formula; system; method; remark; result
Ge-Ge cleavage by HF2⁻(aq) in SiGe modeled as the Ge(GeH3)(SiH3)(OH)-GeH3 cluster; 3 extra explicit H2O, [etchant] = 1 M, direct, adduct-free alternative to the lowest pathway found; r2SCAN-D4/SMD//B3LYP-D4; "this method missed its lab check; rough, as a constrained structure stands in for a saddle; ωB97M-V's barriers for Ge and SiGe are far above those from measured etch rates"; Gibbs energy barrier at 25 °C (largest rise from the reactants or any minimum reached first) 126.2 kJ/mol
HF2⁻ pathway for Si–O cleavage of the SiO_xN_y model cluster Si(NHSiH3)2(OH)-OSiH3 in water; explicit solvation by 3 further H2O, 1 mol dm⁻³ etchant, by an associative mechanism; LC-ωPBE-D3(BJ)/SMD//B3LYP-D4; this method missed its lab check; "Gibbs energy barrier at 25 °C (largest rise from the reactants or any minimum reached first) 56.5 kJ/mol; log10 of the Eyring rate per bond in s⁻¹ (25 °C, 1 mol/L of etchant) 2.9"
reaction of H3PO4 with Hf(OH)2F–OHf(OH)3 (model compound for HfO2) that cleaves the Hf–O linkage in aqueous solution; 3 additional explicit water molecules, 1 M etchant, pathway in which the metal first binds the incoming group; r2SCAN-D4/SMD//B3LYP-D4; "this method missed its lab check; the metal has fewer neighbors than in many solids, so may react far more easily than its film; the metal may hold too few waters; ωB97M-V's barriers on metals are below measured ones; forms with a further bridge, which can be much lower, were left out"; "Gibbs energy barrier at 25 °C (largest rise from the reactants or any minimum reached first) 71.3 kJ/mol; log10 of the Eyring rate per bond in s⁻¹ (25 °C, 1 mol/L of etchant) 0.3"
aqueous reaction Si(NH2)2F-NHSiH3 + OH⁻ (Si–N scission, SiN_x cluster model); no further explicit waters, etchant at 1 mol/L, associative path; ωB97M-V/C-PCM//B3LYP-D4; "this method missed its lab check; with so few waters the separated reactants lie too high, so the etchant seems too reactive; ωB97M-V's Si-N barriers are far below those from measured etch rates"; "Gibbs energy barrier at 25 °C (largest rise from the reactants or any minimum reached first) 72.1 kJ/mol; log10 of the Eyring rate per bond in s⁻¹ (25 °C, 1 mol/L of etchant) 0.2"
cleavage of the Si–N bond in the silicon nitride model cluster Si(OH)3-NH2 by aqueous HF2⁻ in the presence of NH4⁺; extra explicit H2O: 3, etchant: 1 mol/L, preassociated, mechanism: associative; PBE0-D3(BJ)/SMD//B3LYP-D4; "this method missed its lab check; ωB97M-V's Si-N barriers are far below those from measured etch rates"; "Gibbs energy barrier at 25 °C (largest rise from the reactants or any minimum reached first) 24.8 kJ/mol; log10 of the Eyring rate per bond in s⁻¹ (25 °C, 1 mol/L of preassociated etchant) 8.4"
aqueous oxidation of the Si-Si bond of Si(SiH3)(CH3)(OH)-SiH3 (a cluster model of silicon with carbon) by HO2⁻; with 3 extra water molecules treated explicitly, 1 mol L⁻¹ etchant, oxidation via a multistep mechanism; ωB97M-V/SMD//B3LYP-D4; this method missed its lab check; "Gibbs energy barrier at 25 °C (largest rise from the reactants or any minimum reached first) 35.6 kJ/mol; log10 of the Eyring rate per bond in s⁻¹ (25 °C, 1 mol/L of etchant) 6.6; log10 of the second-order Eyring rate constant per bond in L mol⁻¹ s⁻¹ (25 °C, dilute limit) 8.1"
the aqueous cleavage of the Hf-O bond of Hf(OH)3-OHf(OH)3 (a cluster model of HfO2) by Cl⁻; 3 further explicit waters, etchant at 1 mol/L, a path on which the metal first binds the new group; ωB97M-V/SMD//B3LYP-D4; "this method missed its lab check; the metal has fewer neighbors than in many solids, so may react far more easily than its film; the metal may hold too few waters; ωB97M-V's barriers on metals are below measured ones; forms with a further bridge, which can be much lower, were left out"; "Gibbs energy barrier at 25 °C (largest rise from the reactants or any minimum reached first) 64.1 kJ/mol; log10 of the Eyring rate per bond in s⁻¹ (25 °C, 1 mol/L of etchant) 1.6"
aqueous cleavage of the Si-H bond of Si(AsH2)(SiH3)(OH)-H (a cluster model of silicon with arsenic) by water; associative pathway in pure water, 3 extra explicit H2O; ωB97M-V/C-PCM//B3LYP-D4; this method missed its lab check; "Gibbs energy barrier at 25 °C (largest rise from the reactants or any minimum reached first) 107.4 kJ/mol; log10 of the Eyring rate per bond in s⁻¹ (25 °C, in pure water) -6.0"